{"formula": "aqueous TiF3-NH2", "case": "before any attack on the bond shown by the dash", "xc": "ωB97M-V/SMD//B3LYP-D4", "Wiberg bond index of the Ti–N bond to the leaving group": 1.2, "net atomic charge of the titanium centre from intrinsic atomic orbitals [e]": 1.67, "IAO charge on the leaving N [e]": -0.86, "HOMO energy [eV]": -10.510, "LUMO level (possibly a diffuse orbital) [eV]": 0.064}